First-principles data

Task: estimate the PBEsol ΔSCF on r²SCAN+rVV10 geometries result for a surface Hf atom (bonded to 6 O, and to As of the adsorbate; 1.1 Å below the adsorbate-free surface's top heavy atom) beside intact adsorbed AsH3 on hydroxylated monoclinic HfO2(001) surface (7.6 bridging OH/nm²) (θ = 0.95 nm⁻²) (remark: its lab check passed, but had no case like this; its calibration, in a metal, may not carry over; less sure for a transition metal in a compound).
Answer: Hf 4f7/2 BE (vs. E_vac of the adsorbate-free surface, one-point calibration to experiment) 20.97 eV